CrSb3SeS7 (R3m); r2SCAN+rVV10; electronic DOS in a window of about ±0.4 eV centered on the Fermi energy 0.283 states/eV per atom; spin polarisation near the Fermi level -6.28 %; maximum atom-resolved spin moment 2.746 Bohr magnetons; ΔE$_{mix}$ vs. R$\bar{3}$m CrSb$_{3}$S$_{8}$ and R$\bar{3}$m CrSb$_{3}$Se$_{8}$ 0.522 meV atom⁻¹
orthorhombic Au$_{5}$Cu$_{2}$Ni$_{2}$ (Imm2, no. 44); OFR2; electronic DOS in a window of about ±0.4 eV centered on the Fermi energy 0.711 states/eV per atom
tetragonal VW$_{2}$Pd$_{12}$ (I4/m, no. 87); r²SCAN; electronic DOS in a window of about ±0.4 eV centered on the Fermi energy 0.741 states/eV per atom; ΔE$_{mix}$ vs. I4/m VPd$_{4}$ and I4/m WPd$_{4}$ -0.935 meV atom⁻¹
orthorhombic MoVSe$_{4}$ (Pmma, no. 51); r²SCAN; electronic DOS in a window of about ±0.4 eV centered on the Fermi energy 0.390 states/eV per atom; spin polarisation near the Fermi level -22.38 %; maximum atom-resolved spin moment 0.859 Bohr magnetons
Fe9PtNi2 (P4/mmm), Cu substituting for Fe (next to 8 Fe), 1 in 18; r²SCAN; electronic DOS in a window of about ±0.4 eV centered on the Fermi energy 0.803 states/eV per atom; spin polarisation near the Fermi level -67.94 %; maximum atom-resolved spin moment 2.991 Bohr magnetons
infinite-layer SrCuO$_{2}$, lead on the strontium site, substituted fraction x = 1/8; r²SCAN; electronic DOS in a window of about ±0.4 eV centered on the Fermi energy 0.202 states/eV per atom
rhombohedral Al$_{8}$C$_{3}$N$_{4}$ (R$\bar{3}$m, no. 166), selenium on the carbon site (4-fold site), substituted fraction x = 1/12; HSE06; electronic DOS in a window of about ±0.4 eV centered on the Fermi energy 0.047 states/eV per atom
orthorhombic Au$_{3}$Al$_{2}$ (Pnma, no. 62), silver on the gold site (next to 6 Al and 4 Au), substituted fraction x = 1/24; r²SCAN; electronic DOS in a window of about ±0.4 eV centered on the Fermi energy 0.225 states/eV per atom
Mg2NdSi2 (P4/mmm); SOGGA; electronic DOS in a window of about ±0.4 eV centered on the Fermi energy 1.437 states/eV per atom; spin polarisation near the Fermi level 78.13 %; maximum atom-resolved spin moment 3.061 Bohr magnetons
Hf8CN5 (Cm); PBEsol; electronic DOS in a window of about ±0.4 eV centered on the Fermi energy 0.461 states/eV per atom
orthorhombic Sr$_{2}$Au$_{3}$Ga (Pmm2, no. 25), neutral vacancy on the gold sublattice (next to 1 Au and 2 Ga), periodic cell with 24 atoms; r2SCAN+SOC; electronic DOS in a window of about ±0.4 eV centered on the Fermi energy 0.491 states/eV per atom
cubic Pt$_{6}$CuSb (Fm$\bar{3}$m, no. 225); HSE06; electronic DOS in a window of about ±0.4 eV centered on the Fermi energy 0.493 states/eV per atom